gaseous GaMe3⁺, doublet, cation of: trimethylgallium (TMGa)
functional: ωB97X-D3(BJ)
Hirshfeld charge on the Ga atom: 0.70 e
least positive Hirshfeld charge on one methyl ligand: 0.02 e
most positive Hirshfeld charge on one methyl ligand: 0.26 e
Hirshfeld spin population on the Ga atom: 0.15
lowest Hirshfeld spin population on one methyl ligand: 0.06
highest Hirshfeld spin population on one methyl ligand: 0.74

gaseous Ga(CH2Ph)Cl2⁻, doublet, anion of: (benzyl)dichlorogallium
functional: ωB97X-D3(BJ)
Hirshfeld charge on the Ga atom: 0.16 e
Hirshfeld charge on the benzyl ligand: -0.37 e
least positive Hirshfeld charge on one Cl atom: -0.40 e
most positive Hirshfeld charge on one Cl atom: -0.38 e
Hirshfeld spin population on the Ga atom: 0.68
Hirshfeld spin population on the benzyl ligand: 0.15

gaseous GaMe2(NH2), name: amidodimethylgallium
functional: ωB97X-D3(BJ)
Hirshfeld charge on the Ga atom: 0.52 e
Hirshfeld charge on each methyl ligand: -0.16 e
Hirshfeld charge on the amido ligand: -0.19 e

gaseous Ga(dmae)⁺, doublet, cation of: (2-dimethylaminoethoxo)gallium
functional: ωB97X-D3(BJ)
Hirshfeld charge on the Ga atom: 0.65 e
Hirshfeld charge on the 2-dimethylaminoethoxo ligand: 0.35 e
Hirshfeld spin population on the Ga atom: 0.76
Hirshfeld spin population on the 2-dimethylaminoethoxo ligand: 0.24

gaseous GaH2(NEt2)⁺, doublet, cation of: (diethylamido)dihydridogallium
functional: ωB97X-D3(BJ)
Hirshfeld charge on the Ga atom: 0.61 e
Hirshfeld charge on each lone H on the central Ga: -0.07 e
Hirshfeld charge on the diethylamido ligand: 0.53 e
Hirshfeld spin population on the Ga atom: 0.04
Hirshfeld spin population on each lone H on the central Ga: 0
Hirshfeld spin population on the diethylamido ligand: 0.96